First-principles data

reaction Ru(EtCp)(dmpd)* + H* → Ru(dmpd)* + EtCpH* on Ru(0001) precovered with 10.1 H per nm², 1.59 nm² cell, EtCpH: 1-ethylcyclopentadiene, dmpd: 2,4-dimethylpentadienyl by RPBE//rev-vdW-DF2 (remark: the search may have missed a lower arrangement of the layer; the clean surface's value is doubtful; only an estimate, as no saddle converged; the clean surface's cell may differ in width; it binds differently on the clean surface) -> energy of the transition state less that on the clean surface, both relative to the gas 0.62 eV